Computed values

At the r²SCAN+rVV10 level, CsP₂ScSe₆ (P2₁3) shows a ΔE_f of -0.8 eV/atom.
At the r²SCAN, Reuss's bound at 300 K level, Al₃FeN₄ (P6₃mc) shows a r2SCAN-calculated K_Reuss at room temperature of 196.9 GPa.
At the r2SCAN level, Ni3In2Ga (P-6m2) shows a magnetic moment of 0.0 μ_B/atom.
According to r2SCAN, BeNa₂Se₂ (P4̄m2) has a volume of 20 Å³/atom.
According to r²SCAN+rVV10, In2Ga2SnTe4 (C2) has a computed E_gap of 1.0 eV.
According to r²SCAN+rVV10, a (1 0 3)-oriented BeMgTe₂ surface (I4̄2d) has a surface energy per unit area of 0.6 J m-2.
According to HSE06, AlSe₃Tl (Cc) has a computed minimum direct energy gap of 1.51 eV.
According to r2SCAN, a (112̄0)-oriented BaLuO₆PbTa surface (R3) has a surface energy per unit area of 1.3 J m-2.
At the r²SCAN+rVV10, from the Fermi surface level, Ba₂NbO₆Ta (Fm3̄m) shows a ⟨ω_p⟩ of 4.76 eV.
At the HSE06 level, calcite-type scandium orthoborate (R3̄c) shows a computed minimum direct energy gap of 6.30 eV.
At the r2SCAN level, a (1 0 1)-oriented Ir₂PtSb₃TaY₂ surface (I4̄m2) (remark: may be polar) shows a surface energy per unit area of 1.6 J m-2.
According to r2SCAN, Zn2Ge5N8 (Cmc21) has a ρ_calc of 5.74 g cm⁻³, an energy above the convex hull of competing phases of 72 meV per atom and a cohesive energy per atom of 4.23 eV/atom.
According to r²SCAN+U, O₁₅SrV₁₀ (Cmce) has a lowest optical phonon frequency at Γ of 40 1/cm.
At the Boltzmann equation in PET-MAD, on a structure that the potential relaxed and DFT didn't level, CuO₂Pd (Pmmm) (temperature: 300) shows a proportion of lattice thermal conductivity due to interband phonon tunnelling at room temperature (Boltzmann transport, machine-learned interatomic potential) of 0.30 %, a Γ_4ph/Γ_total of heat-carrying modes (300 K, BTE, ML potential) of 8.0 %, a κ-weighted median phonon MFP (MLIP, BTE, 300 K) of 73.1 nm, an aa component of the lattice thermal conductivity tensor at room temperature (phonon Boltzmann equation, ML interatomic potential) of 31.79 W/(m·K), a bb component of the lattice thermal conductivity tensor at room temperature (BTE with MLIP force constants) of 58.60 W/(m·K) and a κ_L along c at room temperature (MLIP-BTE) of 34.77 W/(m·K).
According to r²SCAN+rVV10, Hg₄SSe₃ (Pmn2₁) has a ΔE_f of -0.2 eV/atom.
At the r2SCAN level, MoW (Cmmm) shows a volume of 16 Å³/atom.
At the r2SCAN level, R-diniobium pentoxide (C2/m) shows a ρ_calc of 4.50 g cm⁻³, an energy above the convex hull of competing phases of 8 meV per atom and a cohesive energy per atom of 6.75 eV/atom. As measured, Nb2O5 (phase not stated) has a density of 4.55 g/cm³ and a cohesive energy of 6.79 eV per atom.
According to r2SCAN, C₅Ti₄Zr (R3̄m) has a fully quasi-harmonic mean linear thermal expansivity at room temperature computed with r2SCAN of 6.6 ×10⁻⁶ K⁻¹ and a fraction of the positive contribution to thermal expansion canceled by modes with negative Grüneisen parameters at room temperature (r2SCAN) of 0.00 %.
At the r²SCAN+rVV10 level, Cd₃Te₄Tl₂ (Pnma) shows a ΔE_f of -0.4 eV/atom.
At the PBEsol level, BNSc₃ (R3̄m) shows a ΔE_f of -1.1 eV/atom.
According to anisotropic Eliashberg theory in r²SCAN, MoNb₃ (Fm3̄m) (spin-orbit: if heavy) has a r2SCAN superconducting critical temperature from the anisotropic Eliashberg equations with any spin–orbit coupling (SOC) correction applied of 6.8 K.
According to r2SCAN, F₃Nb₂O₃ (F4̄3m) has a Fermi velocity (RMS average) of 0.86 10⁵ m/s.
At the r²SCAN+rVV10 level, CsYCd2Te4 (C2/m) shows a ρ_calc of 5.36 g cm⁻³, an energy above the convex hull of competing phases of 45 meV per atom and a cohesive energy per atom of 3.29 eV/atom.
According to r2SCAN, Be₄Se₅Zn (I4̄m2) has a bulk modulus B of 77 GPa.
At the PBEsol, for the best-conducting or the mean polarisation level, Ga₆N₅O (P3m1) (wavelength: 555, thickness: 200) shows a ħω at interband Im ε = 1 (best-conducting or mean polarization) of 0.66 eV.
At the PBEsol level, PS₄Sc₅ (I4/m) shows a phonon contribution to the resistivity at room temperature along the best-conducting axis of 19.29 μΩ-cm, a maximum-to-minimum directional resistivity ratio of 1.07, an electron-phonon resistivity at 77 K in the Ziman approximation of 2.38 μΩ-cm, a phonon-limited TCR at room temperature of 0.380 % per K, a Drude relaxation time at room temperature of 7.1 fs and a plasma frequency (PBEsol) of 5.85 eV.
At the strained cells' stresses (r²SCAN+rVV10) level, InGaTeSe (R3m) (temperature: 300, bands: hse06, carriers: electrons, doping: 19) shows a longitudinal elastic constant supplied to AMSET of 49 GPa.
According to r²SCAN's bands fitted to HSE06's (with spin-orbit coupling), CuLiTe (I4̄c2) (temperature: 600, bands: hse06, doping: 21) has a band gap (+) or band overlap (−) of the band structure used, in HSE06 with SOC of 1.85 eV.
According to r2SCAN, MgN₄P₂ (R3̄) has a volume of 11 Å³/atom.
According to r2SCAN, Cu₃Pa (Pmmn) has a ρ_calc of 10.78 g cm⁻³, an energy above the convex hull of competing phases of 157 meV per atom, a cohesive energy per atom of 4.42 eV/atom and an electronic density of states at the Fermi level N(E_F) of 0.72 per eV per atom.
According to HSE06, SiTe₄ (P4̄) has a computed E_gap of 0.4 eV.
At the HSE06 level, MnS₂Zn (P4̄m2) shows a ΔE_f of -1.1 eV/atom.